First-principles data

compound	space group	system	method	remark	energy of formation [eV per atom]
Ti2MoP2	P4/mbm, #127	-	r²SCAN-L	-	-0.93
MgLuAlO4	R3m, #160	-	r²SCAN+D3(BJ)	-	-3.41
Ti3MoNi2	P4/mmm, #123	-	r²SCAN+rVV10	doubtful: it includes the strain energy of another functional's geometry	-0.28
La3Pt2In3	P-62m, #189	-	HSE06	doubtful: it includes the strain energy of another functional's geometry	-0.96
Cu2MoCl6	R3	sheet, 1 layer	vdW-DF2	doubtful: it includes the strain energy of another functional's geometry	-0.89
KAlTe2	C2/c	-	MS2	doubtful: it includes the strain energy of another functional's geometry	-0.84
Mg3ZnAl	C2/m, #12	-	LDA	doubtful: it includes the strain energy of another functional's geometry	0.04
Ag5Te2Se	C2/c	-	r2SCAN	-	-0.03